First-principles data

| formula | system | functional | remark | result |
|---|---|---|---|---|
| substitutional Zn at a lattice site 0.7 Å below the stepped Rh(211) surface | - | rev-vdW-DF2 | - | vertical offset of Zn above the highest atoms of the clean substrate -0.53 angstrom; Zn displacement from the ideal lattice site 0.21 angstrom; nearest-neighbor Zn–Rh distance 2.64 angstrom; QTAIM charge of Zn 0.40 e; largest atomic displacement in the host lattice 0.05 angstrom |
| Zn_Si in TiSi2(111) (C54 phase, Si termination, depth 4.4 Å) | axes a < b < c | rev-vdW-DF2 | the clean surface is partly reconstructed | vertical offset of Zn above the highest atoms of the clean substrate -4.37 angstrom; Zn displacement from the ideal lattice site 0.03 angstrom; nearest-neighbor Zn–Si distance 2.45 angstrom; nearest-neighbor Zn–Ti distance 2.60 angstrom; QTAIM charge of Zn -0.23 e; largest atomic displacement in the host lattice 0.12 angstrom |
| substitutional Zn on one Al site 2.8 Å below the Al-terminated RuAl(100) surface | - | rev-vdW-DF2 | - | vertical offset of Zn above the highest atoms of the clean substrate -2.79 angstrom; Zn displacement from the ideal lattice site 0.02 angstrom; nearest-neighbor Zn–Ru distance 2.60 angstrom; nearest-neighbor Zn–Al distance 2.79 angstrom; QTAIM charge of Zn 0.25 e; largest atomic displacement in the host lattice 0.02 angstrom |